Simulation summary

DFT-r2SCAN run on NiMg (space group Pm3̄m, No. 221) finished: ΔHf = -0.09 eV per atom
GW (G₀W₀@HSE06) run on vysotskite (PdS) (space group P4₂/m, No. 84) finished: VBM quasiparticle weight Z = 0.76, Z(CBM) = 0.76
r2SCAN+rVV10 run on Sn₄Cs₃Cl₁₂ (space group Im3̄m, No. 229) finished: ε2 at 3 eV excluding the intraband (Drude) term = 3.6, ε2 at 5 eV excluding the intraband (Drude) term = 1.4
DFT-r2SCAN run on CaNi2Zn9 (space group I41/amd) finished: ΔHf = -0.24 eV per atom
DFT-r2SCAN run on In₄Pt₂YCa (space group Amm2, No. 38) finished: NN Pt–In separation = 2.76 angstrom, NN Ca–Pt separation = 2.99 angstrom, NN Y–Pt separation = 3.00 angstrom
DFT-r2SCAN run on Al₇Co₂Fe₂ (space group C2/m, No. 12) finished: second-order elastic constant C11 = 262 GPa, second-order elastic constant C12 = 94.9 GPa, second-order elastic constant C13 = 80.8 GPa, second-order elastic constant C22 = 203 GPa, second-order elastic constant C23 = 87.5 GPa, second-order elastic constant C33 = 250 GPa
r2SCAN+rVV10 run on PmHBr₂ (space group R3m, No. 160) finished: ΔHf = -1.77 eV per atom
DFT-r2SCAN run on Ca2ZnGa (space group Fm-3m) finished: NN Ca–Ga separation = 3.16 angstrom, NN Ca–Zn separation = 3.16 angstrom
DFT-r2SCAN run on Sc5Hf (space group Amm2) finished: net magnetization = 0.44 Bohr magnetons per atom
DFT-r2SCAN run on GaPdCa (space group Pnma, No. 62) finished: ⟨q_Bader⟩(Ca) = 1.37 e, ⟨q_Bader⟩(Pd) = -1.24 e, ⟨q_Bader⟩(Ga) = -0.13 e
DFT-r2SCAN run on UP₂O₈I (space group C2/m, No. 12) finished: electron effective mass along a = 2.1 mₑ, effective electron mass in the b direction = 5.8 mₑ
DFT-r2SCAN run on SnY₂F₈ (space group C2/m, No. 12) finished: 4d orbital population per Y atom (occupied states) = 0.9, centre of gravity of the occupied Y 4d states with respect to the top of the valence band = -4.78 eV, 5s orbital population per Sn atom (occupied states) = 1.9, centre of gravity of the occupied Sn 5s states with respect to the top of the valence band = -3.17 eV, 5p orbital population per Sn atom (occupied states) = 0.7, centre of gravity of the occupied Sn 5p states with respect to the top of the valence band = -4.70 eV
DFT-r2SCAN run on EuRa₂B₆O₁₂ (space group R3̄, No. 148) finished: zz component of the B electric-field-gradient tensor in its principal axis system = 2.53 ×10²¹ V/m², EFG asymmetry (B) = 0.65, magnitude of the B quadrupole coupling constant = 2.48 MHz, highest zero-field quadrupole resonance frequency of the B nuclei = 1.32 MHz
DFT-r2SCAN run on Cu₅LaBa₂S₆ (space group C2/m, No. 12) finished: conduction-band density-of-states effective mass = 1.1 mₑ, conduction band effective density of states Nc at room temperature = 2.8e+19 cm^-3, E_CB2 − E_CB1 = 0.52 eV, effective mass of holes = 1.3 mₑ, hole density-of-states effective mass = 1.7 mₑ, 300 K effective density of valence-band states NV = 5.4e+19 cm^-3
r2SCAN+rVV10 run on SnGe₇Te₈ (space group R3m, No. 160) finished: electron effective mass in the ab plane = 0.45 mₑ, electron effective mass me* along the c direction = 0.11 mₑ
DFT-r2SCAN run on Rh₂Nb (space group Cmmm, No. 65) finished: ρλ figure of merit along the worst transport axis = 18.4 ×10⁻¹⁶ Ω m²